formula; system; method; result
uncharged aqueous species [Ag(OH)(H2O)]; linear geom., spin mult. 1; ωB97M-V/SMD//B3LYP-D4 with no outer waters; "net atomic charge of silver from intrinsic atomic orbitals 0.70 e; hydroxo ligand charge q(OH) from IAO population analysis -0.80 e; q_IAO(H2O ligand) 0.10 e; highest IAO charge on any H atom 0.439 e"
aqueous [Ag(NH3)(OH)]; linear, singlet; ωB97M-V/SMD//B3LYP-D4 with no outer waters; "net atomic charge of silver from intrinsic atomic orbitals 0.64 e; intrinsic atomic orbital charge on the ammonia ligand 0.17 e; hydroxo ligand charge q(OH) from IAO population analysis -0.81 e; highest IAO charge on any H atom 0.366 e"